Task: estimate the DD-r2SCANH with spin-orbit coupling result for YGeAsO6 [P312].
Answer: excess of the least direct gap over the band gap by DD-r2SCANH 0.27 eV

Task: estimate the DD-r2SCANH result for magnesium sulfide (MgS) [P6_3/mmc, No. 194].
Answer: excess of the least direct gap over the band gap by DD-r2SCANH 0.00 eV

Q: What does DD-r2SCANH with spin-orbit coupling give for GeN [Cmc2_1, No. 36]?
A: The excess of the least direct gap over the band gap by DD-r2SCANH is 0.00 eV.

Task: estimate the DD-r2SCANH with spin-orbit coupling result for CsRbGa2TaO5(AsO4) [P21].
Answer: excess of the least direct gap over the band gap by DD-r2SCANH 0.06 eV

Q: What does DD-r2SCANH with spin-orbit coupling give for O9Sn3W2 [P2_1/c, No. 14]?
A: The excess of the least direct gap over the band gap by DD-r2SCANH is 0.04 eV.

Q: What does DD-r2SCANH give for AlC2P [P-4m2, No. 115]?
A: The excess of the least direct gap over the band gap by DD-r2SCANH is 0.07 eV.

Q: What does DD-r2SCANH give for lithium calcium aluminum fluoride (LiCAF)?
A: The excess of the least direct gap over the band gap by DD-r2SCANH is 0.05 eV.

Task: estimate the DD-r2SCANH result for beryllium diphosphide (BeP2) [Pna2_1, No. 33].
Answer: excess of the least direct gap over the band gap by DD-r2SCANH 0.50 eV

Q: What does DD-r2SCANH with spin-orbit coupling give for KO6VW [Pnma, No. 62]?
A: The excess of the least direct gap over the band gap by DD-r2SCANH is 0.00 eV.

Q: What does DD-r2SCANH with spin-orbit coupling give for alarsite (aluminum arsenate)?
A: The excess of the least direct gap over the band gap by DD-r2SCANH is 0.08 eV.

Task: estimate the DD-r2SCANH with spin-orbit coupling result for Be3Se4Zn [I-42m, No. 121].
Answer: excess of the least direct gap over the band gap by DD-r2SCANH 0.00 eV

Q: What does DD-r2SCANH with spin-orbit coupling give for Hf(CN2)2 [Pnnm]?
A: The excess of the least direct gap over the band gap by DD-r2SCANH is 0.11 eV.